Calculated properties

At the r2SCAN+rVV10 level, cubic HfO2 (111) (distorted by relaxation) on a hexagonal Co (0001) substrate (remark: it rests on a soft mode; an idealized interface; this method failed its lab check) shows a static (relaxed-ion) inverse interfacial capacitance of 0.4 m²/F and an excess equivalent oxide thickness Δteq with ions relaxed in the field of 0.1 angstrom. At the r2SCAN+rVV10 level, orthorhombic CaZrO3 (010) on a cubic VN (100) substrate (remark: it rests on a soft mode; an idealized interface; this method failed its lab check) shows a static (relaxed-ion) inverse interfacial capacitance of 0.4 m²/F and an excess equivalent oxide thickness Δteq with ions relaxed in the field of 0.1 angstrom. According to r2SCAN+rVV10, hexagonal Si3N4 (10-10) on a cubic Al (110) substrate, which rearranged (remark: an idealized interface; this method failed its lab check) has a static (relaxed-ion) inverse interfacial capacitance of 0.2 m²/F and an excess equivalent oxide thickness Δteq with ions relaxed in the field of 0.1 angstrom. At the r2SCAN+rVV10 level, Ia-3 Lu2O3(110) on Fm-3m NiSi2(110) (remark: an idealized interface; this method failed its lab check) shows a static (relaxed-ion) inverse interfacial capacitance of 1.4 m²/F and an excess equivalent oxide thickness Δteq with ions relaxed in the field of 0.5 angstrom. According to r2SCAN+rVV10, cubic Lu2O3 (110) on a cubic Ag (110) substrate (remark: an idealized interface; this method failed its lab check) has a static (relaxed-ion) inverse interfacial capacitance of 0.9 m²/F and an excess equivalent oxide thickness Δteq with ions relaxed in the field of 0.3 angstrom. At the r2SCAN+rVV10 level, Pnma LaLuO3(100) on Fm-3m VN(100) (remark: an idealized interface; this method failed its lab check) shows a static (relaxed-ion) inverse interfacial capacitance of -0.1 m²/F and an excess equivalent oxide thickness Δteq with ions relaxed in the field of 0.0 angstrom. According to r2SCAN+rVV10, P42/mnm MgF2(100) on Fm-3m Ag(100) (remark: an idealized interface; this method failed its lab check) has a static (relaxed-ion) inverse interfacial capacitance of 0.4 m²/F and an excess equivalent oxide thickness Δteq with ions relaxed in the field of 0.1 angstrom. According to r2SCAN+rVV10, rhombohedral Al2O3 (01-12) on a tetragonal MoO2 (001) substrate (remark: an idealized interface; this method failed its lab check) has a static (relaxed-ion) inverse interfacial capacitance of 1.5 m²/F and an excess equivalent oxide thickness Δteq with ions relaxed in the field of 0.5 angstrom. According to r2SCAN+rVV10, SiO2 (001) (I-42d) on a cubic Nb (100) substrate (remark: an idealized interface; this method failed its lab check) has a static (relaxed-ion) inverse interfacial capacitance of -2.7 m²/F and an excess equivalent oxide thickness Δteq with ions relaxed in the field of -0.9 angstrom. According to r2SCAN+rVV10, Pnma SrZrO3(010) on P-6m2 WC(10-10) (remark: it rests on a soft mode; an idealized interface; this method failed its lab check) has a static (relaxed-ion) inverse interfacial capacitance of -0.3 m²/F and an excess equivalent oxide thickness Δteq with ions relaxed in the field of -0.1 angstrom. At the r2SCAN+rVV10 level, tetragonal MgF2 (100) on a hexagonal WC (10-10) substrate (remark: an idealized interface; this method failed its lab check) shows a static (relaxed-ion) inverse interfacial capacitance of -1.6 m²/F and an excess equivalent oxide thickness Δteq with ions relaxed in the field of -0.5 angstrom. At the r2SCAN+rVV10 level, cubic LaAlO3 (110) on a cubic CoSi2 (110) substrate (remark: an idealized interface; this method failed its lab check) shows a static (relaxed-ion) inverse interfacial capacitance of 0.7 m²/F and an excess equivalent oxide thickness Δteq with ions relaxed in the field of 0.2 angstrom. According to r2SCAN+rVV10, orthorhombic CaZrO3 (100) on a tetragonal RuO2 (100) substrate (remark: an idealized interface; this method failed its lab check) has a static (relaxed-ion) inverse interfacial capacitance of 0.6 m²/F and an excess equivalent oxide thickness Δteq with ions relaxed in the field of 0.2 angstrom. At the r2SCAN+rVV10 level, rhombohedral YOF (01-12) on a cubic Au (111) substrate (remark: an idealized interface; this method failed its lab check) shows a static (relaxed-ion) inverse interfacial capacitance of 0.7 m²/F and an excess equivalent oxide thickness Δteq with ions relaxed in the field of 0.2 angstrom. At the r2SCAN+rVV10 level, a-GeO2 on a Ge (100) substrate, slab 1 of 3 (remark: an idealized interface; not checked against measurements) shows a static (relaxed-ion) inverse interfacial capacitance of 2.0 m²/F and an excess equivalent oxide thickness Δteq with ions relaxed in the field of 0.7 angstrom. According to r2SCAN+rVV10, tetragonal LaOF (101) on a ML MoTe2 substrate (remark: an idealized interface; this method failed its lab check) has a static (relaxed-ion) inverse interfacial capacitance of 6.2 m²/F and an excess equivalent oxide thickness Δteq with ions relaxed in the field of 2.1 angstrom. According to r2SCAN+rVV10, tetragonal LaOCl (001) on a hexagonal WC (10-10) substrate (remark: an idealized interface; this method failed its lab check) has a static (relaxed-ion) inverse interfacial capacitance of 4.3 m²/F and an excess equivalent oxide thickness Δteq with ions relaxed in the field of 1.5 angstrom. According to r2SCAN+rVV10, cubic La2Zr2O7 (110) on a cubic Al (110) substrate (remark: an idealized interface; this method failed its lab check) has a static (relaxed-ion) inverse interfacial capacitance of 0.7 m²/F and an excess equivalent oxide thickness Δteq with ions relaxed in the field of 0.2 angstrom. According to r2SCAN+rVV10, rhombohedral Ga2O3 (0001) on a hexagonal WC (11-20) substrate (remark: an idealized interface; this method failed its lab check) has a static (relaxed-ion) inverse interfacial capacitance of 0.1 m²/F and an excess equivalent oxide thickness Δteq with ions relaxed in the field of 0.1 angstrom. According to r2SCAN+rVV10, rhombohedral YOF (01-12) on a tetragonal Mo2N (101) substrate, which rearranged (remark: an idealized interface; this method failed its lab check) has a static (relaxed-ion) inverse interfacial capacitance of -0.7 m²/F and an excess equivalent oxide thickness Δteq with ions relaxed in the field of -0.2 angstrom. According to r2SCAN+rVV10, C2/c Y2SiO5(11-1) on Fm-3m Pt(111), which rearranged (remark: an idealized interface; this method failed its lab check) has a static (relaxed-ion) inverse interfacial capacitance of 0.0 m²/F and an excess equivalent oxide thickness Δteq with ions relaxed in the field of 0.0 angstrom. According to r2SCAN+rVV10, cubic CaF2 (111) on a cubic Cu (111) substrate (remark: an idealized interface; this method failed its lab check) has a static (relaxed-ion) inverse interfacial capacitance of -1.3 m²/F and an excess equivalent oxide thickness Δteq with ions relaxed in the field of -0.5 angstrom. At the r2SCAN+rVV10 level, P21 HfZrO4(001) on I4/mmm WSi2(001) (remark: an idealized interface; this method failed its lab check) shows a static (relaxed-ion) inverse interfacial capacitance of 0.5 m²/F and an excess equivalent oxide thickness Δteq with ions relaxed in the field of 0.2 angstrom. At the r2SCAN+rVV10 level, cubic La2Hf2O7 (110) on a cubic Pt (110) substrate (remark: an idealized interface; this method failed its lab check) shows a static (relaxed-ion) inverse interfacial capacitance of 2.5 m²/F and an excess equivalent oxide thickness Δteq with ions relaxed in the field of 0.9 angstrom. At the r2SCAN+rVV10 level, cubic SrF2 (111) on a cubic NiAl (111) substrate (remark: an idealized interface; this method failed its lab check) shows a static (relaxed-ion) inverse interfacial capacitance of -0.3 m²/F and an excess equivalent oxide thickness Δteq with ions relaxed in the field of -0.1 angstrom. According to r2SCAN+rVV10, rhombohedral AlF3 (01-12) on a cubic Ni (100) substrate (remark: an idealized interface; this method failed its lab check) has a static (relaxed-ion) inverse interfacial capacitance of -8.9 m²/F and an excess equivalent oxide thickness Δteq with ions relaxed in the field of -3.1 angstrom. According to r2SCAN+rVV10, hexagonal AlN (11-20) on a hexagonal Ti (10-10) substrate, which rearranged (remark: an idealized interface; this method failed its lab check) has a static (relaxed-ion) inverse interfacial capacitance of -0.6 m²/F and an excess equivalent oxide thickness Δteq with ions relaxed in the field of -0.2 angstrom. According to r2SCAN+rVV10, tetragonal ZrO2 (101) on a graphene substrate (remark: it rests on a soft mode; an idealized interface; this method failed its lab check) has a static (relaxed-ion) inverse interfacial capacitance of 10.7 m²/F and an excess equivalent oxide thickness Δteq with ions relaxed in the field of 3.7 angstrom. According to r2SCAN+rVV10, hexagonal BN (0001) on a tetragonal WSi2 (110) substrate (remark: an idealized interface; this method failed its lab check) has a static (relaxed-ion) inverse interfacial capacitance of -3.9 m²/F and an excess equivalent oxide thickness Δteq with ions relaxed in the field of -1.4 angstrom. At the r2SCAN+rVV10 level, hexagonal Si3N4 (0001) on a ML GaSe substrate (remark: an idealized interface; this method failed its lab check) shows a static (relaxed-ion) inverse interfacial capacitance of -3.0 m²/F and an excess equivalent oxide thickness Δteq with ions relaxed in the field of -1.0 angstrom. According to r2SCAN+rVV10, Fm-3m ZrO2(110), distorted by relaxation, on Im-3m Nb(110) (remark: it rests on a soft mode; an idealized interface; this method failed its lab check) has a static (relaxed-ion) inverse interfacial capacitance of 0.4 m²/F and an excess equivalent oxide thickness Δteq with ions relaxed in the field of 0.1 angstrom. According to r2SCAN+rVV10, tetragonal Zr3GeO8 (001) on a tetragonal MoO2 (001) substrate (remark: an idealized interface; this method failed its lab check) has a static (relaxed-ion) inverse interfacial capacitance of 1.9 m²/F and an excess equivalent oxide thickness Δteq with ions relaxed in the field of 0.7 angstrom.